DFT-PBEsol run on V8Sn [I4/mmm] finished: elastic constant C33 = 299.4 GPa, elastic constant C44 = 70.80 GPa, Poisson's ratio (Hill average) = 0.335, longitudinal speed of sound in a polycrystal = 6.197 km/s, transverse speed of sound in a polycrystal = 3.086 km/s, elastic Debye temperature = 429.0 K
DFT-HSE06 run on tetragonal LaTa2Ir2 [No. 139] finished: elastic constant C33 = 207.5 GPa, elastic constant C44 = 52.96 GPa, Poisson's ratio (Hill average) = 0.333
DFT-r2SCAN run on tetragonal WO3 (tungsten trioxide) [No. 129] (remark: doubtful: two programs disagree under PBEsol) finished: elastic constant C33 = 200.4 GPa, Poisson's ratio (Hill average) = 0.262, longitudinal speed of sound in a polycrystal = 6.716 km/s
DFT-PBEsol run on tetragonal Ta4WMo [No. 123] finished: elastic constant C33 = 340.0 GPa, elastic constant C44 = 46.90 GPa, Poisson's ratio (Hill average) = 0.381, longitudinal speed of sound in a polycrystal = 4.358 km/s, transverse speed of sound in a polycrystal = 1.911 km/s, elastic Debye temperature = 250.6 K
DFT-PBEsol run on tetragonal W3B2 [No. 127] finished: elastic constant C33 = 553.0 GPa, elastic constant C44 = 231.0 GPa, Poisson's ratio (Hill average) = 0.269, longitudinal speed of sound in a polycrystal = 6.013 km/s, transverse speed of sound in a polycrystal = 3.379 km/s, elastic Debye temperature = 497.9 K
DFT-PBEsol run on VWGe4 [P4/mmm] finished: elastic constant C33 = 348.1 GPa, elastic constant C44 = 163.9 GPa, Poisson's ratio (Hill average) = 0.188, longitudinal speed of sound in a polycrystal = 5.901 km/s, transverse speed of sound in a polycrystal = 3.657 km/s, elastic Debye temperature = 491.4 K
DFT-PBEsol run on hexagonal ScInS2 [No. 194] finished: elastic constant C33 = 118.4 GPa, elastic constant C44 = 30.17 GPa, Poisson's ratio (Hill average) = 0.246, longitudinal speed of sound in a polycrystal = 4.768 km/s, transverse speed of sound in a polycrystal = 2.769 km/s, elastic Debye temperature = 329.2 K
DFT-PBEsol run on hexagonal Cr4AlGeC2 [No. 187] finished: elastic constant C33 = 380.3 GPa, elastic constant C44 = 107.8 GPa, Poisson's ratio (Hill average) = 0.268, longitudinal speed of sound in a polycrystal = 7.529 km/s, transverse speed of sound in a polycrystal = 4.239 km/s, elastic Debye temperature = 634.9 K